First-principles data

Within HISS, Si dangling bond back-bonded to one Ge, one O and one Si near the interface of HfO$_{2}$/SiO$_{2}$ on Si$_{0.75}$Ge$_{0.25}$(001) pseudomorphically strained to Si (0.6 Å into the Si0.75Ge0.25 from interface 1, the upper (001) face of Si0.75Ge0.25 against SiO2, total charge 0, reaction: Si• + H2O → Si-OH + H) (remark: one path at one site in one model; the released atom ends up bonded, not free; an end point may not be fully relaxed; the path dips below its start; not checked against measurements) is found to have an energy of the initial state relative to the neutral dangling bond alone and H2O in the gas of 0.03 eV.

a threefold-coordinated Ge atom with one dangling bond and three O neighbours, near the interface between GeO$_{2}$ and Ge(001) (3.7 Å into the amorphous GeO2 from interface 2, total charge 0, reaction: Ge• + H2O → Ge-OH + H) was studied in HSE (remark: one path at one site in one model; the released atom ends up bonded, not free; the reactants have a lower arrangement; not checked against measurements), where its energy of the initial state relative to the neutral dangling bond alone and H2O in the gas equals -0.10 eV.